Crystal & Space group & Method & Compression modulus [GPa] \\
\hline
MnFeB & Pnma & DFT-r2SCAN & 217 \\
YMgScS$_{4}$ & Imma & DFT-r2SCAN & 70 \\
LaTiSb$_{2}$ & P4/nmm & r²SCAN+rVV10 & 73 \\
MgPd$_{2}$Al & P4/mmm & DFT-r2SCAN & 126 \\
Sc$_{2}$CrHfS$_{6}$ & R3 & DFT-r2SCAN & 82 \\
SrB$_{2}$Se$_{4}$ & Cc & DFT-r2SCAN & 31 \\
zinc orthotellurate (Zn$_{3}$TeO$_{6}$) & C2/c & DFT-r2SCAN & 137 \\
Ba4IrO6 & R-3c & DFT-r2SCAN & 88 \\
Zn$_{3}$In$_{2}$F$_{8}$ & C2/m & r²SCAN+rVV10 & 23 \\
MnV$_{3}$O$_{8}$ & Cm & r²SCAN+U & 145 \\
Mg8AuZn2 & Immm & DFT-r2SCAN & 53 \\
C$_{10}$H$_{5}$Cl$_{2}$NO$_{2}$ & P$\bar{1}$ & r²SCAN+rVV10 & 14 \\
Na2TiSi4O11·2H2O & P4212 & DFT-r2SCAN & 52 \\
Hf$_{3}$Se$_{4}$ & P6$_{3}$/m & DFT-r2SCAN & 68 \\
Sr$_{2}$PdCuAs$_{2}$ & P$\bar{6}$m2 & DFT-r2SCAN & 68 \\
Ag$_{3}$SeF & R3 & DFT-r2SCAN & 45 \\